r2SCAN run on InP (F4̄3m, #216), Te_P at the P core of the 30° Shockley partial dislocation, Burgers vector 1/6⟨112⟩, line along ⟨110⟩, glide plane (111), core structure: glide set, with its core atoms paired along the line, one defect per 16.7 Å of line finished: nearest-neighbor distance of Te at the dislocation core, charge state +1 = 2.89 angstrom, Löwdin atomic charge of Te at the dislocation core (defect charge state +1) = 0.03 e, distance of the lowest-energy site from the dislocation core centre, charge state +1 = 3.6 angstrom, excess Voronoi volume of its most stable site in the clean dislocation core, for charge state +1 = 5.9 %